DFT results

At the HSE06 level, C16H20N4O4 [P-1] shows a calculated minimum vertical gap between the valence and conduction bands of 4.41 eV and a calculated fundamental gap including spin–orbit effects of 4.38 eV.